First-principles data

We ran r2SCAN on WMo6Re2C9 (P-6m2) and found that its net spin moment is 0.0 μB per atom. When monoclinic FeMoF$_6$ (P2/c) is calculated with r²SCAN+U, the net spin moment is 0.2 μB per atom. When rhombohedral MgSc$_3$GeN$_5$ (R3m) is calculated with r2SCAN, the net spin moment is 0.0 μB per atom. When tetragonal CuAl$_2$Sn$_2$P$_5$ (I4/mmm) is calculated with r²SCAN+rVV10, the net spin moment is 0.0 μB per atom. When SnNbF6 (Immm) is calculated with r²SCAN+rVV10, the net spin moment is 0.0 μB per atom. We ran r2SCAN on monoclinic MgMo$_3$O$_6$ (Cm) and found that its net spin moment is 0.0 μB per atom. When orthorhombic BaSn$_2$O$_5$ (Pbam) is calculated with r2SCAN, the net spin moment is 0.0 μB per atom. We ran r2SCAN on monoclinic GeNbO$_4$ (Pc) and found that its net spin moment is 0.0 μB per atom. We ran r²SCAN+rVV10 on triclinic ZnSO$_3$·5H$_2$O (P1) and found that its net spin moment is 0.0 μB per atom. We ran r²SCAN+U on trigonal Li$_2$CoO$_2$ (P$\bar{3}$m1) and found that its net spin moment is 0.0 μB per atom. When orthorhombic YFeC (Pnma) is calculated with r2SCAN (remark: the magnetic order is undecided), the net spin moment is 0.0 μB per atom. When orthorhombic Mn$_3$FeB$_2$ (Fmm2) is calculated with r2SCAN, the net spin moment is 0.0 μB per atom. We ran r2SCAN on YGa3N4 (P63/mmc) and found that its net spin moment is 0.0 μB per atom. When monoclinic Sn$_3$O$_2$ (P2/m) is calculated with r²SCAN+rVV10, the net spin moment is 0.0 μB per atom. When coesite (silica) (C2/c) is calculated with r2SCAN, the net spin moment is 0.0 μB per atom. We ran r2SCAN on monoclinic Mg$_2$Cr$_5$C$_3$ (Pm) and found that its net spin moment is 0.0 μB per atom.